Calculated properties

| compound | symmetry | theory | median energy of optical transitions [eV] |
|---|---|---|---|
| ZnCdSe2 | Pmn21 | B1WC | 5.814 |
| Al6N5P | R3 | B1WC | 8.400 |
| CoAsS | P213 | revTPSS | 2.837 |
| Ba3SiS3O2 | Cmm2 | DFT (PBEsol) | 6.433 |
| cubic BAs | F-43m | LAK | 6.217 |
| ZnCd4Se5 | I-4 | MN12-SX | 5.875 |
| In2Sb4O8BrCl | I4/mmm | HSE12 | 7.091 |
| TiCdTl2O4 | I-4 | DFT (PBEsol) | 5.499 |